At the RPBE on rescaled r²SCAN geometries level, the bound Cl–vacancy pair, with the vacancy on the Al site, in PtAl$_{2}$ (platinum dialuminide) (space group Fm-3m, No. 225) (Cl coordinated by 4 Pt and 6 Al, vacancy formation energy included, Cl referenced to Cl$_{2}$ gas and removed Al to elemental Al) (remark: not checked against measurements) shows a solution energy (without zero-point energy) of 2.26 eV and a solution energy (with zero-point energy from r2SCAN) of 2.27 eV.
According to PBE0-D3(BJ), gaseous Pt(CH2CHCH2)2 has a shortest Pt-C distance (centre to ligand) of 2.100 Å, a longest Pt-C distance (centre to ligand) of 2.152 Å, an intrinsic atomic orbital charge on the central Pt of 0.67 e and a Bader charge on the central Pt of 0.30 e.
At the PBEsol ΔSCF on r²SCAN+rVV10 geometries level, a C atom (in C2H5S; bonded to 3 H and C) of reacted EtSH (split into C2H5S (on Ta) and H (on Ta)) on uncovered (110) face of tantalum (areal coverage of 0.81 per square nanometer) (remark: its lab check passed, but had no case like this; other products may be lower) shows a core-level C 1s binding energy (from the Fermi level, calibrated to one measured line) of 285.10 eV.
According to B2GP-PLYP-D3(BJ)//ωB97X-D3(BJ), gaseous ReO2H (name: hydridodioxorhenium) (remark: not checked against measurements; the double hybrid and the other functionals disagree; a ground state's spin is unsure; spin-contaminated) has a vertical ionization energy of 11.22 eV.
At the HSE06 + Boltzmann transport with a constant mean free path level, Hf5CuSb3 (space group P63/mcm) (r2SCAN structure) (remark: the same calculation in r2SCAN missed its lab check; so anisotropic that a polycrystal's value can lie far from the mean) shows an ordinary weak-field Hall coefficient at 295 K (negative if electron-like) (field along a) of 3.36 ×10⁻¹⁰ m³/C, an ordinary weak-field Hall coefficient at 295 K (negative if electron-like) (field along c) of -20.6 ×10⁻¹⁰ m³/C and an ordinary weak-field Hall coefficient at 295 K (negative if electron-like) (averaged over directions) of -4.62 ×10⁻¹⁰ m³/C.
According to r²SCAN, LiTaO$_{3}$ (lithium tantalate) (space group R3c, No. 161) (LiNbO$_{3}$-type crystal, [1-100] shear loading on (0001), cell otherwise free to relax) has a true shear stress (at 15.8% shear strain) of 8.39 GPa and a true shear stress (at 17.5% shear strain) of 7.87 GPa.
According to rev-vdW-DF2, the reaction Mo(CH2CHCH2)Cp(CO)2(g) + 3 CH3CH2OH(g) → Mo(s) + 8/3 CH3CHCH2(g) + 3 CH3CHO(g) + 2 CO(g) (remark: this method missed its lab check, putting depositions too far uphill) has an electronic reaction energy of 3.20 eV, a reaction free energy with each gas at 1 bar (200 °C) of -0.30 eV, a reaction free energy with each gas at 1 bar (300 °C) of -0.94 eV and a reaction free energy with each gas at 1 bar (400 °C) of -1.57 eV.
According to GGA-PBEsol, wurtzite GaN with Y on 16.7% of the cation sites ((0001) film at -1% biaxial strain, one quasi-random Ga40Y8N48 cell) (remark: the same calculation in HSE06 missed its lab check) has a computed band gap (counting any defect levels) of 1.91 eV.